DFT results

We ran r²SCAN on tetragonal O2SScY (P4mm, No. 99) and found that its average QTAIM atomic volume of Y is 13.6 Å^3, its average QTAIM atomic volume of Sc is 9.5 Å^3, its average QTAIM atomic volume of O is 14.3 Å^3 and its average QTAIM atomic volume of S is 33.4 Å^3.
When orthorhombic strontium magnesium germanide SrMg5Ge2 (Immm, No. 71) is calculated with r²SCAN, the average QTAIM atomic volume of Sr is 22.2 Å^3, the average QTAIM atomic volume of Mg is 10.9 Å^3 and the average QTAIM atomic volume of Ge is 49.4 Å^3.
When monoclinic scandium titanium phosphide Sc2TiP3 (C2/m, No. 12) is calculated with r²SCAN, the average QTAIM atomic volume of Sc is 10.3 Å^3, the average QTAIM atomic volume of Ti is 9.9 Å^3 and the average QTAIM atomic volume of P is 24.8 Å^3.
We ran r²SCAN+U on trigonal cesium strontium manganese fluoride Cs3SrMn2F9 (P-3m1, No. 164) and found that its average QTAIM atomic volume of Cs is 31.5 Å^3, its average QTAIM atomic volume of Sr is 16.2 Å^3, its average QTAIM atomic volume of Mn is 10.1 Å^3 and its average QTAIM atomic volume of F is 15.1 Å^3.